According to DFT-LDA, monoclinic GaAl2InAs2Sb2 (space group Pm) (remark: doubtful: it includes the strain energy of another functional's geometry) has a formation energy of -0.21 eV/atom.
At the AM05 level, D019 Ir3W shows a formation energy of -0.37 eV/atom.
According to SCAN+rVV10, monoclinic MgBaB2O5 (space group C2) has a formation energy of -3.01 eV/atom.
According to GGA-PBEsol, ZrTiMo2N2 (space group Pm) has a formation energy of -0.97 eV/atom.
According to HSE, tetragonal Pt2Co5Mn (space group I4/mmm) has a formation energy of -0.46 eV/atom.
According to LAK, Ta4CoSi (space group I422) (remark: doubtful: it includes the strain energy of another functional's geometry) has a formation energy of -0.38 eV/atom.
At the GGA-PBEsol level, cubic PdMoTiZr (space group F-43m) shows a formation energy of -0.36 eV/atom.
According to HSE, hexagonal InHf4B2P (space group P-6m2) has a formation energy of -0.76 eV/atom.